Simulation summary

When β-Cu₂HgI₄ [I4̄2m] (uniaxial strain ∥ [110]: +2.4%) is calculated with GGA-PBE, the mean electron mass is 0.19 m_e. When SnGeTi2O8 [Pmmm] (-0.8% uniaxial strain along [001]) is calculated with GGA-PBE (remark: doubtful: it includes the strain energy of another functional's geometry), the energy relative to the unstrained cell is 4.144 meV/atom.